First-principles data

PBEsol on rescaled r²SCAN geometries gives a free-standing [2$\bar{1}$$\bar{1}$0] nanowire (d = 0.81 nm) of trigonal Ta$_{2}$N (space group P$\bar{3}$m1, trigonal) (12 atoms per unit cell, composition Ta$_{8}$N$_{4}$) a largest local magnetic moment on any atom of 0.23 μB, a minimum local magnetic moment (negative if antiparallel to the largest) of -0.02 μB and a summed site magnetic moments Σm_i per 12-atom cell of 0.22 μB.

RPBE on rescaled r²SCAN geometries predicts that a free-standing (112) slab, 0.68 nm thick, of tetragonal NbAs (space group I4$_{1}$md, tetragonal) (non-symmetric slab, 6 layers of atoms, niobium-terminated upper face decorated with ordered fluorine adatoms at an areal density of 3.2 nm⁻²) (remark: functionals differ widely on its moments) has a largest local magnetic moment on any atom of 0.64 μB, a minimum local magnetic moment (negative if antiparallel to the largest) of -0.02 μB and a summed site magnetic moments Σm_i per 13-atom cell of 2.05 μB.

RPBE on rescaled r²SCAN geometries predicts that a free-standing (100) slab, 1.76 nm thick, of cubic AlNb$_{3}$ (space group Pm$\bar{3}$n, cubic) (13-atomic-layer film, mixed Al–Nb termination at each surface) (remark: functionals differ widely on its moments) has a largest local magnetic moment on any atom of 0.00 μB.

r²SCAN gives a free-standing (0001) slab, 0.77 nm thick, of hexagonal IrAl$_{3}$ (space group P6$_{3}$/mmc, hexagonal) (6 atomic layers, Al termination on both faces, as-cut d$_{12}$ = 1.32 Å to the mixed Al/Ir subsurface layer) (remark: magnetic here, unlike the bulk, perhaps spuriously; another spin state competes) a largest local magnetic moment on any atom of 0.10 μB, a minimum local magnetic moment (negative if antiparallel to the largest) of -0.10 μB and a summed site magnetic moments Σm_i per 8-atom cell of 0.00 μB.

RPBE on rescaled r²SCAN geometries gives a free-standing (111) slab, 0.76 nm thick, of cubic CoSi (space group P2$_{1}$3, cubic) (12 atomic layers, inequivalent faces, top face Co-terminated and cut 0.71 Å above the next Si layer, with an ordered O overlayer of 3 atoms/nm² on the top face) (remark: functionals differ widely on its moments) a largest local magnetic moment on any atom of 0.62 μB, a minimum local magnetic moment (negative if antiparallel to the largest) of -0.40 μB and a summed site magnetic moments Σm_i per 25-atom cell of 4.21 μB.

r²SCAN predicts that cleavage on the (100) plane of AlN (space group F-43m) (cut between atomic planes 1.09 Å apart, with N outermost on one side and Al on the other) (remark: may depend on the slab's thickness) has a largest site magnetic moment with the two halves moved rigidly far apart of 0.97 μB.

r²SCAN predicts that a free-standing [110] nanowire (d = 0.42 nm) of cubic TaN (space group Fm$\bar{3}$m, cubic) (4 atoms per unit cell, composition Ta$_{2}$N$_{2}$) (remark: magnetic here, unlike the bulk, perhaps spuriously; another spin state competes; another spin state is nearly tied, and may conduct very differently) has a largest local magnetic moment on any atom of 0.34 μB, a minimum local magnetic moment (negative if antiparallel to the largest) of 0.02 μB and a summed site magnetic moments Σm_i per 4-atom cell of 0.72 μB.